{"formula": "melt-quenched amorphous InGaZnO4 (quench rate 3 K/ps)", "case": "O atom (bonded to 1 Ga and 2 Zn; 3.88 Å from the defect) at an O vacancy holding one H (charge +1; as H on metal; the missing O was bonded to 1 Ga and 3 Zn; nearest metals Ga at 1.8 Å, Zn at 1.9 Å, Zn at 2.9 Å, Zn at 3.1 Å and Ga at 3.3 Å)", "xc": "HSE06 on r²SCAN geometries", "remark": "such values missed their lab check; a learned potential made the glass; includes a lasting rearrangement of the glass", "¹⁷O C_Q [MHz]": 3.21}